DFT results

When Pt4Bi3Sb5 [Pm, No. 6] is calculated with r2SCAN, the ΔHf is -0.42 eV atom⁻¹. When BaWS4 (112) [I41/acd, No. 142] is calculated with r2SCAN+rVV10, the surface energy is 0.30 J m⁻². When TiSi2O6 [Pbcn, No. 60] is calculated with r2SCAN, the ρ is 3.22 g/cm³, the E_compound − E_competing phases is 36 meV/atom and the cohesive energy of the solid is 6.54 eV atom⁻¹. When BaMn4FeGaAs2 [P4/mmm] is calculated with r2SCAN, the magnetic moment is 0.00 μB per atom. We ran DD-r2SCANH with spin-orbit coupling on CuHgSi3P5 [C2, No. 5] and found that its calculated bandgap is 1.12 eV. We ran r2SCAN on GdHfTaO6 [Pna21, No. 33] and found that its cell volume per atom is 12.7 Å^3/atom. When Sc2TaGaC2 [P63/mmc] is calculated with r2SCAN, the cell volume per atom is 14.6 Å^3/atom. We ran r2SCAN on a neutral nitrogen monovacancy (V_N) in BaCoN [P4/mmm, No. 123] (nitrogen-rich environment) and found that its ΔEf is 3.72 eV. When Li4Ho3ScTe8 [P3m1, No. 156] is calculated with r2SCAN+rVV10, the ΔHf is -1.45 eV atom⁻¹. We ran r2SCAN with spin-orbit coupling on CdAl2GeAs4 [I-42m, No. 121] and found that its r2SCAN valence-band split-off energy is 0.300 eV, its r²SCAN spin-splitting energy ΔE at the VBM is 0.000 meV, its linear spin-splitting coefficient at the valence band maximum (r2SCAN) is 0.01 eV Å, its r2SCAN Rashba fraction of the VBM spin texture is 0.00 % and its CBM spin splitting (r2SCAN) is 0.000 meV. When In2Te5 [I4/m, No. 87] is calculated with r2SCAN+rVV10, the ΔHf is -0.31 eV atom⁻¹. Experiment gives In2Te5 (phase not stated) a formation enthalpy of -175.3 kJ/mol (298.15 K). When Ti5Ru8Ge3 (211) [Pm-3m, No. 221] is calculated with r2SCAN (remark: may be polar), the surface energy is 2.83 J m⁻². When Ca3MnN3 [R-3, No. 148] is calculated with r2SCAN, the magnetic moment is 0.43 μB per atom. We ran r2SCAN on Th2ZrO6 (013) [Immm, No. 71] and found that its surface energy is 0.93 J m⁻². We ran r2SCAN+U+rVV10 on CuGeO3 [P42/nmc] and found that its magnetic moment is 0.00 μB per atom. We ran the study of adsorption in HSE06 (starting from r2SCAN's structures) on Pt8AsTe7 (0001) [R3m, No. 160] and found that its E_ads(H) from HSE06 is 0.00 eV. We ran r2SCAN on Li7ZnP [P3m1, No. 156] and found that its ρ is 1.82 g/cm³, its E_compound − E_competing phases is 56 meV/atom, its cohesive energy of the solid is 2.11 eV atom⁻¹ and its density of states at the Fermi level is 0.12 per eV per atom. We ran r2SCAN on LiMg2IrAg2 [P-3m1, No. 164] and found that its magnetic moment is 0.00 μB per atom. We ran r2SCAN on WMo14 [I4/m, No. 87] (slab: large) and found that its H2O adsorption energy using the regularized-restored SCAN (r²SCAN) functional is -0.67 eV, its NH3 adsorption energy using the regularized-restored SCAN (r²SCAN) functional is -1.06 eV and its r²SCAN relative adsorption energy ΔΔE_ads(H2O − NH3) is 0.39 eV. We ran r2SCAN+rVV10 on CsAgUTeS2 [Cmcm, No. 63] and found that its calculated bandgap is 0.27 eV. We ran HSE06 on CaYCuHgO4 [P2/m, No. 10] and found that its cell volume per atom is 16.2 Å^3/atom. When LaPt3Be2 [P6/mmm, No. 191] is calculated with r2SCAN, the modulus of rigidity is 85 GPa and the E-modulus is 218 GPa. When Pd4PbP8 [P-1] is calculated with r2SCAN, the ΔHf is -0.39 eV atom⁻¹. When TlHfF7 [P21, No. 4] is calculated with r2SCAN, the cell volume per atom is 14.8 Å^3/atom. When an interstitial hydrogen atom (H_i) in CrTi2N3 [P4/nmm, No. 129] is calculated with r2SCAN, the H binding energy (one added atom) is -2.23 eV, the volume occupied by a single inserted H atom is 4.2 Å3 and the difference in total cell magnetic moment (with minus without one interstitial H atom) is 0.29 μB. We ran r2SCAN+U+rVV10 on beta′-LiNiPO4 and found that its magnetic moment is 0.00 μB per atom. We ran r2SCAN on BaMn4FeGe2Sb [P4/nmm] and found that its ΔHf is -0.37 eV atom⁻¹. When Bi14Mg3Ni5As2O48 [P2, No. 3] is calculated with r2SCAN+U, the ρ is 7.95 g/cm³, the E_compound − E_competing phases is 47 meV/atom and the density of states at the Fermi level is 0.01 per eV per atom. We ran r2SCAN on Rb2OsO5 [Pnma, No. 62] and found that its ΔHf is -1.49 eV atom⁻¹. We ran r2SCAN+U fit to orders on Ruddlesden-Popper Sr3Fe2O6 [I4/mmm] (transition: Néel) and found that its molecular-field Néel point (fit to ordered spin states) is 745 K, its Curie-Weiss temperature from energy mapping is -867 K, its magnon bandwidth W from a fit to the energies of magnetic configurations is 77 meV and its spin-wave speed c from a spin model fitted to the energies of magnetic orderings is 32.1 km s⁻¹. When Cu2Ti8O17 [P-1, No. 2] is calculated with r2SCAN+U, the ΔHf is -2.91 eV atom⁻¹. When Ba2SrTi3O9 [P-1] is calculated with HSE06, the calculated min. direct gap is 5.73 eV, the calculated Eg^SOC is 5.73 eV, the ρ is 3.92 g/cm³ and the E_compound − E_competing phases is 48 meV/atom.